{"formula": "full-Heusler GaNbNi2", "xc": "r2SCAN meta-GGA", "remark": "metallic, and in good metals electrons carry most of the heat", "K/μ": 4.15, "P-wave velocity VP [km/s]": 5.49, "shear wave velocity [km/s]": 2.34, "average acoustic velocity [km/s]": 2.65, "Debye characteristic temperature [K]": 335, "theoretical minimum κL [W/(m·K)]": 1.0, "experiment": "Debye temperature 240 K (Heusler)"}
{"formula": "intermetallic Mn3Fe", "sg": "Pmm2", "xc": "r2SCAN meta-GGA", "remark": "metallic, and in good metals electrons carry most of the heat", "K/μ": 1.77, "P-wave velocity VP [km/s]": 4.89, "shear wave velocity [km/s]": 2.78, "average acoustic velocity [km/s]": 3.09, "Debye characteristic temperature [K]": 382, "theoretical minimum κL [W/(m·K)]": 1.0}